formula, space group, method, remark, largest site-resolved magnetic moment [Bohr magnetons], saturation magnetisation μ_0M_s [T], energy advantage of parallel spin alignment over the best alternative arrangement [meV per magnetic atom]
GaNb4S8, "R3m, rhombohedral", r²SCAN, the magnetic order is undecided, 0.31, 0.05, -1